Simulation summary

orthorhombic Al1 Mg1 Ru1 in Amm2 by r2SCAN+D3(BJ)-ATM → N(E) within ~0.2 eV of E_F 0.344 states/eV per atom
MnIr3O8 in R-3m, +1% uniaxial strain along [11-20] by rev-vdW-DF2 → N(E) within ~0.4 eV of E_F 0.696 states/eV per atom, DOS spin polarization near E_F 1.36 %, highest spin moment of any atom 2.845 Bohr magnetons, elastic strain energy 0.840 meV/atom, σ (uniaxial, tension positive) 2.453 GPa